r²SCAN predicts that BaMnAgAs2 in I-4m2 has a local magnetic moment on Mn of 4.04 μ_B and a local magnetic moment on As of -0.13 μ_B.
r2SCAN+rVV10 shifted to the HSE06 gap gives C24H26Br2Si2 in P-1 a long-wavelength index of refraction of 1.82, a high-frequency dielectric constant of 3.32, an index of refraction at 589 nm of 1.93, a long-wavelength birefringence of 0.342, a birefringence Δn at 589 nm of 0.509 and an Abbe number Vd of 6.4.